Simulation summary

| Formula | Space group | System | Functional | Remark | Result |
|---|---|---|---|---|---|
| (101) face of alpha-cristobalite SiO2 carrying 4.9 hydroxyls per square nanometre as single silanols | - | O atom (in C6H20HfN3O3Sn; bonded to H and Sn; accepting an H bond from O) of the adsorbed product of the step Sn-O-H* + Hf(NMe2)4 → Sn-O-Hf(NMe2)3* + HNMe2 (earlier: SnCl4 binds at O-H and loses Cl as HCl, then H2O replaces the grafted group's Cl with OH, releasing HCl (three times)), coverage 0.61 per nm² | HSE06 ΔSCF on r2SCAN+rVV10 geometries | not checked against measurements; the product may have lower forms | oxygen 1s core-electron binding energy shift (ΔCEBE) from O bonded to 2 H in gaseous H2O -2.21 eV |
| Ni2Al3 | P-3m1 | Al_{Ni} | RPBE + dilute-defect thermodynamics | not checked against measurements | apparent activation energy of defect formation at 300 °C in the perfectly stoichiometric compound 0.51 eV; apparent defect formation energy at 300 °C, 0.2 at.% excess Al 0.00 eV; apparent defect formation energy at 300 °C, 0.2 at.% excess Ni 1.38 eV |
| Na | P63/mmc | r2SCAN structure | LAK + Boltzmann transport with a constant mean free path | the same calculation in r2SCAN missed its lab check | 295 K Hall concentration (unsigned, from the mean Hall coefficient) 2.65 ×10²² cm⁻³; ratio of Hall mobility to mean free path (in nm) at 295 K 1.65 cm²/(V s) |
| NaTaO3 in its perovskite form | - | (001) film at 0% biaxial strain, space group Pnma, pseudocubic axes a ≤ b | PBEsol on r2SCAN+rVV10 geometries | this method missed its lab check | optical dielectric constant along the a axis 5.28; optical dielectric constant along the b axis 5.27; optical dielectric constant along the c axis 5.27 |
| Si | - | Mo_{i} | r²SCAN | may be far off, from a poor partition | Q_Bader(Mo), q = +1 0.24 e; Q_Bader(Mo), q = 0 0.15 e |
| gadolinium and tantalum co-doped HfO2, antipolar orthorhombic phase (Pbca), at 3.12% and 3.12% of cation sites, respectively | - | stress-free, one quasi-random Hf30GdTaO64 cell | r²SCAN | not checked against measurements | pseudocubic short-axis length 5.015 Å; middle pseudocubic lattice parameter 5.071 Å; largest of the three pseudocubic cell lengths 5.235 Å |
| gas-phase dissociative ionization e⁻ + GeH2(py) → GeH2 + pyridine⁺ + 2 e⁻ | - | py: pyridine | PBE0-D3(BJ)//ωB97X-D3(BJ) | not checked against measurements | minimum energy thermochemically required for the reaction at 0 K 10.06 eV |
| an extra F atom in amorphous MoN | - | in one cell, at the most stable site, with nearby atoms Mo 2.14, Mo 2.16, N 2.53 Å away | r²SCAN | a learned potential made the glass | Bader charge on F -0.77 e; est. partial vol. of F 2.8 Å^3; max. host atom displacement (N moves most) 0.65 Å |
| bare (0001) surface of α-Al2O3 | - | Zn atom (bonded to 2 C, and to O and Al of the surface) of intact adsorbed ZnEt2, coverage 0.73 per nm² | r2SCAN ΔSCF on r2SCAN+rVV10 geometries | not checked against measurements; at best metastable, as a reacted form is lower | core-level Zn 2p3/2 binding-energy shift (relative to Zn bonded to 2 C in gaseous ZnEt2) -0.69 eV; initial-state part of the Zn 2p3/2 shift (relative to Zn bonded to 2 C in gaseous ZnEt2) 0.12 eV; final-state (screening) part of the Zn 2p3/2 shift (relative to Zn bonded to 2 C in gaseous ZnEt2) -0.81 eV |
| AlCl3 on Ge(100)-(2×1) where every dimer carries one OH on one atom and one H on the other, the OH always on the same side of the row | - | coverage 0.78 per nm², intact | r2SCAN+rVV10 | not checked against measurements | adsorption energy with respect to 1/2 Al2Cl6(g) -1.65 eV |
| CF3COOH/W(110), clean surface | - | coverage 0.88 per nm², intact | r2SCAN+rVV10 | - | shortest interfacial O-W bond, adsorbate O to substrate W 2.13 Å; shortest interfacial C-W bond, adsorbate C to substrate W 2.20 Å; largest change in carbon-oxygen bond length on adsorption 0.234 Å; largest Δr(C–C) upon adsorption -0.020 Å; largest change in carbon-fluorine bond length on adsorption 0.017 Å |
| layered hexagonal (held flat) Al0.83Sc0.17N with compensating vacancies on 2.08% of the cation sites and compensating vacancies on 2.08% of the N sites | - | stress-free, one quasi-random Al39Sc8N47 cell | HSE06 on r2SCAN+rVV10 geometries | this method missed its lab check | computed bandgap (counting any defect levels) 2.2 eV |